Computed values

crystal, space group, case, method, work function [eV]
Ra2Ge, Fm-3m, (110)-oriented surface, DFT (r2SCAN), 2.2
Li2CdSnGe, Imma, (101)-oriented surface, DFT (r2SCAN), 3.9
YReN3, Pnma, (120)-oriented surface, DFT (r2SCAN), 4.6
YNb2Al4, I4/mmm, (112) surface, DFT (r2SCAN), 3.9